Calculated properties

formula & system & theory & lattice constant a [Å] & c-axis length [Å] & calculated density [g cm⁻³] & average nearest-neighbor distance ⟨d_NN⟩ [Å] & distance from carbon to the closest atom in its first coordination shell [Å] & maximum distance from C to its first-shell neighbors [Å] & measured \\
\hline
Ti3C2Ge MAX phase & (0001) in-plane biaxial strain of -0.75% & GGA-PBEsol & 3.040 & 17.80 & 5.600 & 2.193 & 2.066 & 2.168 & unstrained Ti3C2Ge (MAX phase, P63/mmc): a = 3.08, c = 17.76 Å; unstrained Ti3C2Ge (P63/mmc): density = 5.55 g/cm³ \\